Computed values

Compound; Space group; System; Theory; Remark; Result; measured
cubic SrF₂; Fm3̄m, cubic; (110)-plane biaxial strain: +0.5%; HSEsol; -; calculated minimum direct band gap 9.042 eV; -
hexagonal Ga₂Th; P6/mmm, hexagonal; (0001)-plane biaxial strain: +0.75%; DFT-PBEsol; without LO-TO splitting; highest-frequency Γ mode without LO–TO splitting 257 cm⁻¹; -
orthorhombic SnGe; Fmmm, orthorhombic; applied [010]–[100] shear of +1.5%; DFT-PBE; -; "DOS within ~0.2 eV of E_F 0.404 states/eV per atom; E_strained − E_unstrained 0.571 meV/atom; shear stress component 0.447 GPa"; -
MgTi2O4; Fd-3m; -1% biaxial strain in the (001) plane; DFT-PBEsol; doubtful; volume 10.6 Å3/atom; -
orthorhombic GeSi₂O₆; C222, orthorhombic; under 3 GPa pressure; DFT-PBE; doubtful; direction-averaged hole mass m_h (harmonic mean) 2.890 m₀; -
trigonal Pt₅SSe₆Te₃; P3m1, trigonal; -; r2SCAN+D3(BJ); -; "unit cell dimension a 3.808 Å; crystal density 9.444 g/cc; mean NN distance 2.555 Å; d_min(Pt–first shell) 2.468 Å; maximum distance from Pt to its first-shell neighbors 2.657 Å"; -
Bi3SbTe6; R-3m; -; PBE+D3(BJ); -; calculated minimum direct band gap 0.165 eV; -
monoclinic Nb₂O₅; P2₁/m, monoclinic; uniaxially strained by +2.4% along [100]; PBE+D3(BJ); doubtful; electron band mass 0.98 m₀; Nb2O5 (α): electron mass 4 m_e (oxygen-deficient, n-type, Seebeck effect)
Li2IrIn; F-43m; -; rev-vdW-DF2; -; "DOS within ~0.2 eV of E_F 0.322 states/eV per atom; mean carrier speed at the Fermi energy 7.721 10⁵ m/s"; -
trigonal Zn₅CuO₆; P31m, trigonal; -; DFT-PBE; doubtful; "DOS within ~0.4 eV of E_F 0.330 states/eV per atom; degree of spin polarisation around E_F -74.95 %"; -
trigonal YLa₃O₆; P3m1, trigonal; under uniaxial strain of -3% in the [11̄00] direction, other dimensions fixed; DFT-PBE; -; electron band mass 1.49 m₀; -
zincblende ZnS; -; under uniaxial strain of +1% in the [110] direction, other dimensions fixed; GW (G₀W₀@PBE); -; calculated bandgap 3.06 eV; ZnS (sphalerite, F-43m): band gap 3.8 eV (p-type)